| Crystal | System | Functional | Remark | Result |
|---|---|---|---|---|
| clean Cu2O(111) surface | ordered monolayer of the sulfonic acid C10H5F17O3S (R-SO3H → RSO3* + H*, R = 1H,1H,2H,2H-perfluorodecyl, H* on a surface anion) | BEEF-vdW on rev-vdW-DF2 geometries | this kind of calculation missed its lab check; a non-stoichiometric surface may be more stable; at one density or more, includes a rearrangement of the surface | packing density with the lowest energy per molecule among 1.61, 2.15 and 3.23 3.23 molecules/nm² |
| Pd_ads on free-standing monolayer penta-PdS2 | - | r2SCAN+rVV10 | such values missed their lab check | trap level Et − Ev (1+/0) -0.24 eV; trap depth Ec − Et (1+/0) 1.67 eV; vacuum-referenced (+1/0) charge transition level -5.99 eV; trap level Et − Ev (0/1−) 1.52 eV; trap depth Ec − Et (0/1−) -0.08 eV; vacuum-referenced (0/-1) charge transition level -4.24 eV |
| Al–ligand bond scission on Al-terminated Al3Ti(110) (Al(N(CH3)2)(C2H5)* → Al(C2H5)* + N(CH3)2*) | - | harmonic transition-state theory on r2SCAN+rVV10//rev-vdW-DF2 | the same calculation in rev-vdW-DF2 missed its lab check on barriers | log10 of the forward rate coefficient in s⁻¹ at 200 °C 4.7; log10 of the forward rate coefficient in s⁻¹ at 300 °C 6.3; log10 of the forward rate coefficient in s⁻¹ at 400 °C 7.4; 300 °C reverse rate constant per site at unit coverages, log10(k/s⁻¹) 7.8 |
| α-cristobalite SiO2(101) with 4.9 single silanols per nm² | reaction O-Hf(NEtMe)3* + H2 → O-HfH(NEtMe)2* + HNEtMe (co-reactant's ligand exchange; following O-H* + Hf(NEtMe)4 → O-Hf(NEtMe)3* + HNEtMe; the grafted Hf is bonded to one O and one OH of the surface), 1.63 nm² cell | r2SCAN+rVV10 | - | d(H–N) at the TS (bond formed) 1.22 Å; d(Hf–H) at the TS (bond formed) 2.02 Å; d(H–H) at the TS (bond cleaved) 1.13 Å; d(Hf–N) at the TS (bond cleaved) 2.41 Å; lower bound on ν‡ (imaginary mode, absolute value) 492 cm⁻¹ |
| SiOCN (amorphous, 11 at% H, model formula Si40O40N18C10H14) | reaction Si-N + HCl → Si-Cl + H-N of one molecule with one Si-N bond, for one 1.72 Å bond between the attacked Si (bound to 1 O, 3 N) and the leaving N (bound to 1 H, 2 Si, at 116° and 116° to the bond), selected for a low-energy transition state | r2SCAN+rVV10 | the glass is a bond-switching model; the attacked bond doesn't fully break | ZPE-corrected minus uncorrected reaction energy (both measured from the free gas and the empty glass) 0.19 eV |
| (0001)-oriented α-Al2O3 with its surface hydroxylated to 15.3 bridging OH per nm² | Cl atom (bonded to Si; one of 4 alike) of intact adsorbed Si2Cl6, surface coverage 0.73 nm⁻² | HSE06 ΔSCF on r2SCAN+rVV10 geometries | not checked against measurements; partly dissociated, with a bond stretched by over 18%; a bond of the surface opens | chemical shift ΔEb of the chlorine 2p3/2 binding energy relative to chlorine bonded to silicon in Si2Cl6 vapour -2.83 eV |
| argutite (germanium dioxide) | Zr_Ge defect, chemical potentials referenced to the elemental phases | r2SCAN with HSE06 band edges | not checked against measurements | formation energy for EF in the middle of the band gap -4.28 eV; energetically most favorable charge state, Fermi level halfway between VBM and CBM 0.00 e |
| gaseous CrO2HEt | name: ethylhydridodioxochromium | binary-encounter-Bethe (BEB) theory on Hartree-Fock orbitals with an ωB97M-V threshold | not checked against measurements; its ionization threshold is unsure; Hartree-Fock's electronic state may differ from DFT's | maximum total electron-impact ionization cross section 10.9 Å²; electron ionization (EI) cross-section peak energy 91 eV |
| neutral Zn atom interacting with a neutral Hg atom in vacuum | lowest-lying state found, unrestricted orbitals | scalar-relativistic CCSD(T) | unlike r2SCAN's | twice the total spin projection (2S_z) at 1.3 Å 0.00 |
| gas-phase dissociative electron attachment e⁻ + Nb(NtBu)(OH)2 → Nb(OH)2 + NtBu⁻ | - | B2GP-PLYP-D3(BJ)//ωB97X-D3(BJ) | not checked against measurements | reaction threshold energy from thermochemistry at 0 K 5.20 eV |
| β-silicon nitride | Ge_Si–C_Si complex, q = 0, point group Cs | HSE06 at r2SCAN's lattice | - | mean C–N distance (defect C to 4 N neighbours) 1.526 Å |
| InGaZnO4 (amorphous) | O atom (bonded to 1 In, 1 Ga and 1 Zn; to 1 In, 2 Ga and 1 Zn without the defect; 3.74 Å from the defect) at interstitial H (charge -1; as a hydroxyl; nearest metals Zn at 2.4 Å, Ga at 2.5 Å, Ga at 2.7 Å, Zn at 2.9 Å and Zn at 2.9 Å) | HSE06 on r2SCAN geometries | such values missed their lab check; a learned potential made the glass; it may ionize in a larger cell; metals trap two of the electrons, and in HSE06 such forms are almost never as stable as charge +1; the sign means little, as η is near 1 | oxygen-17 quadrupolar coupling C_Q -3.47 MHz |
| Si27C18O45H54 model of porous organosilicate glass (SiCOH) with two methyls for every three silicon atoms | one CH4 molecule, bottleneck of one cell, centre to nearest atom in the undisturbed glass: 3.16 Å, closest contact: H–H 2.90 Å, transition state | r2SCAN+rVV10 | the glass is a bond-switching model | net Bader charge on the molecule 0.00 e; largest bond distance within the molecule 1.091 Å; largest atomic displacement u_max (glass atoms only) 0.14 Å; strain energy E_strain of the host glass 0.00 eV |
| Si2H6 on the Co/Si-terminated (100) surface of CoSi | - | detailed balance with unit sticking on rev-vdW-DF2 | this method missed its lab check on binding energies; some starts fell apart, so it may be short-lived | desorption rate constant at 200 °C, log10(k/s⁻¹) -6.6; desorption rate constant at 300 °C, log10(k/s⁻¹) -2.5; desorption rate constant at 400 °C, log10(k/s⁻¹) 0.3 |
| free-standing (111) slab of polar orthorhombic (Pca21) HfO2 with 2 cation layers | bare surfaces, in-plane lattice vectors optimized, as-cleaved areas, polar c-axis, faces assigned from the as-cleaved polarization | r2SCAN+rVV10 | not checked against measurements; the film left that phase as it relaxed, and what it became depends on the search | slab energy in excess of the bulk crystal divided by the total area of both surfaces 1.167 J/m2; energy with respect to the bulk monoclinic (P21/c) phase 862.9 meV per cation; E_vac at the face with positive polarisation charge referenced to E_vac at the face with negative polarisation charge 0.00 eV |
| reaction CH3CF2CH3(g) + e⁻ → CH3CFCH3(g) + F⁻(g) | parent molecule: 2,2-difluoropropane | CCSD(T)//ωB97X-D3(BJ) | not checked against measurements | reaction threshold energy from thermochemistry at 0 K 1.88 eV |